Calculated properties

| Crystal | Symmetry | Case | Functional | Remark | Result |
|---|---|---|---|---|---|
| InGa5P5As | #156 | - | PBEsol | - | directionally averaged hole effective mass (harmonic mean) 0.219 m₀; shear modulus (VRH average) 46.29 GPa; isotropic Young's modulus in the Voigt–Reuss–Hill (VRH) scheme 115.9 GPa; elastic stiffness c11 146.5 GPa; elastic stiffness c12 46.38 GPa |
| Sc2SbTe | R-3m | - | HSE06 | - | computed electronic band gap 0.00 eV |
| Ti2CAs | #194 | - | TPSS | - | heat of formation -1.00 eV per atom |
| Sc3GaC | P63/mmc | on the lattice of Sc3GaO | HSE12s | - | computed electronic band gap 0.00 eV |
| TiSiO4 | Cmmm | +3% shear strain between [010] and [001] | rigid-ion Morse (force field) | - | total energy per atom referenced to zero strain 1.597 meV per atom; shear component of the stress tensor 1.866 GPa |
| Sn3Cd2HgTe6 | #156 | - | HSE06 | - | atomic volume 40.3 Å³/atom |
| vacancy-ordered double perovskite Cs2HfBr6 | Fm-3m | - | HSE06 | - | computed electronic band gap 4.50 eV |
| BaPd2Sb | #166 | - | PET-OMAD-S (machine-learned potential) | - | K0 61 GPa |
| ordered AlSb0.5As0.5 | #123 | +2.4% strain along the [110] axis, no transverse cell relaxation | HSE06 | - | frequency of the lowest Γ-point optical mode (negative values denote imaginary frequencies) -107.4 cm⁻¹ |
| ordered Sn0.4Si0.6 | #44 | - | r²SCAN | - | mean density of states in a window of roughly ±0.4 eV centred on EF 0.066 states/eV per atom |
| GaNbO4 | F-43m | on the lattice of AlNbO4 | HSE06 | - | computed electronic band gap 6.70 eV |
| Ba2Rh | P63mc | - | PBEsol | - | elastic stiffness c33 12.83 GPa; elastic stiffness c44 3.94 GPa; direction-averaged ωp 2.771 eV; basal-plane Drude plasma energy ħω_p 2.611 eV; unscreened plasma frequency along c 3.064 eV; bulk resistivity × MFP, directional mean 27.01 10⁻¹⁶ Ω m² |
| MgYCu3Ag | #160 | - | HSE06 | - | atomic volume 17.1 Å³/atom |
| LiZrSe2 | #164 | uniaxial strain ∥ [0001]: -0.75% | r²SCAN | - | average strain perpendicular to the loading direction 0.122 % |
| In3GaN2As2 | #35 | - | HSE06 | - | atomic volume 19.9 Å³/atom |
| InGaSTe2 | #9 | (001) biaxial strain, ε = -1% | PET-OMat-S (machine-learned potential) | - | atomic volume 32.4 Å³/atom |
| Pb2FeNbO6 | #225 | - | PBEsol | not the ground state | heat of formation -1.72 eV per atom |
| lithium niobite | #194 | ε_biax = +2% in the (10-10) plane, all other strains zero | PET-OMat-S+D3(BJ) (machine-learned potential) | - | total energy per atom referenced to zero strain 8.918 meV per atom; average in-plane stress (tensile positive) 6.900 GPa |
| TiIr4 | #87 | - | HSE06 | - | atomic volume 14.2 Å³/atom |
| ZnAl2SnO6 | #164 | (0001) biaxial strain, ε = +1.6% | r²SCAN+D3(BJ) | - | total energy per atom referenced to zero strain 6.070 meV per atom; average in-plane stress (tensile positive) 5.040 GPa |
| CuAuGa2S4 | #82 | - | PET-MAD-S 1.6 (machine-learned potential) | - | frequency of the lowest Γ-point optical mode (negative values denote imaginary frequencies) -29.19 cm⁻¹ |
| MgCdSSe | #156 | (0001) biaxial strain, ε = -1% | PBEsol+D3 | - | total energy per atom referenced to zero strain 1.267 meV per atom; average in-plane stress (tensile positive) -0.846 GPa |
| omega-phase titanium | - | - | rSCAN | - | mean carrier speed at the Fermi energy 2.250 10⁵ m/s |
| BeZn2STe2 | #186 | - | PBEsol | - | elastic stiffness c13 32.97 GPa; elastic stiffness c33 131.7 GPa; elastic stiffness c44 23.55 GPa; polycrystalline Poisson's ratio ν (Hill average) 0.287; longitudinal wave speed cL in a polycrystal 4.405 km s⁻¹; transverse elastic wave velocity in the polycrystal 2.408 km s⁻¹ |
| KLiMgTe2 | #119 | - | PBEsol | - | heat of formation -1.01 eV per atom |
| CoMnCr4Se8 | #216 | - | MACE-MPA-0 (machine-learned potential) | not the ground state | frequency of the lowest Γ-point optical mode (negative values denote imaginary frequencies) 76.95 cm⁻¹ |
| Fe2GaV | Fm-3m | -0.75% biaxial strain in the (001) plane | PET-MAD-S 1.6 (machine-learned potential) | - | frequency of the lowest Γ-point optical mode (negative values denote imaginary frequencies) 235.2 cm⁻¹ |
| HfSeTe | P3m1 | at 3 GPa | sX-LDA | - | computed electronic band gap 0.00 eV |
| AgZn2GaTe4 | #121 | - | PET-OMat-S (machine-learned potential) | without LO-TO splitting | top zone-centre optical mode 194 cm⁻¹ |
| Ca2Ag3La | #123 | - | PBEsol | - | ρλ along the c-axis 15.67 10⁻¹⁶ Ω m² |
| RbLaF4 | #123 | - | HSE06+BSE | doubtful | binding energy of the lowest Q = 0 exciton 2.247 eV; energy of the lowest optically active exciton 6.648 eV; refractive index at 589 nm including excitonic effects 1.589 |
| MgHf3N4 | #221 | under +2.4% shear between [001] and [110] | r²SCAN | without LO-TO splitting | top zone-centre optical mode 550 cm⁻¹ |